Calculated properties

α-quartz SiO2(0001) with 9.7 geminal silanols per nm², one impact of a neutral 50 eV Ar atom, incident along the normal, aimed at a point 0.1 Å from the highest Si atom, on a line that passes 1.36 Å from O at the top and 1.42 Å from O 0.2 Å below the top, slab at 0 K / RPBE on r²SCAN geometries (remark: not checked against measurements; one trajectory, not a mean) / reaction energy for initial slab + free projectile → relaxed slab + outgoing species at rest 4.27 eV
Si(100)-(2×1), with one F on each dimer atom, one impact of a neutral 5 eV Cl atom, incident along the normal, aimed at a point 0.1 Å from the highest Si atom, on a line that passes 0.59 Å from F 1.5 Å above the top and 0.10 Å from Si at the top, slab at 0 K / PBEsol on r²SCAN geometries (remark: not checked against measurements; one trajectory, not a mean) / lasting ΔE: relaxed slab with Cl and whatever it lost, at rest, minus pristine slab and free Cl -2.20 eV
clean Si0.5Ge0.5(100)-p(2×2) surface with buckled dimers, one impact of a neutral 25 eV Ar atom, incident along the normal, aimed at a point 0.1 Å from the highest atom, which is Ge, on a line that passes 0.09 Å from Ge at the top and 1.84 Å from Ge 1.7 Å below the top, slab at 0 K / RPBE on r²SCAN geometries (remark: not checked against measurements; a longer run might end differently; one trajectory, not a mean) / reaction energy for initial slab + free projectile → relaxed slab + outgoing species at rest 3.05 eV
β-Si3N4(0001) with Si–H and NH densities of 6.0 and 6.0 nm⁻², one impact of a neutral 50 eV Ar atom, incident along the normal, on a line that passes 0.10 Å from H 0.6 Å above the top and 0.53 Å from N 0.2 Å below the top, slab at 0 K / RPBE on r²SCAN geometries (remark: not checked against measurements; a longer run might end differently; one trajectory, not a mean) / reaction energy for initial slab + free projectile → relaxed slab + outgoing species at rest 9.03 eV
fluorinated monoclinic HfO2(-111), with 18.3 F per nm², one impact of a neutral 50 eV Ne atom, incident along the normal, on a line that passes 1.14 Å from F 1.0 Å above the top and 1.30 Å from Hf 0.5 Å below the top, slab at 0 K / r²SCAN+rVV10 on r²SCAN geometries (remark: not checked against measurements; one trajectory, not a mean) / lasting ΔE: relaxed slab with Ne and whatever it lost, at rest, minus pristine slab and free Ne 1.59 eV
amorphous Al2O3 (bare surface), one impact of a neutral 15 eV Ar atom, incident along the normal, on a line that passes 0.79 Å from O 0.6 Å below the top and 0.88 Å from Al 1.2 Å below the top, slab at 0 K / r²SCAN (remark: not checked against measurements; one trajectory, not a mean; a learned potential made the glass) / reaction energy for initial slab + free projectile → relaxed slab + outgoing species at rest 1.44 eV
amorphous InGaZnO4 (bare surface), one impact of a neutral 35 eV Ar atom, incident along the normal, aimed at a point 0.1 Å from the middle of the widest gap between the top atoms, on a line that passes 1.13 Å from O 1.8 Å below the top and 1.83 Å from Zn 2.4 Å below the top, slab at 0 K / r²SCAN (remark: not checked against measurements; one trajectory, not a mean; a learned potential made the glass) / reaction energy for initial slab + free projectile → relaxed slab + outgoing species at rest 3.16 eV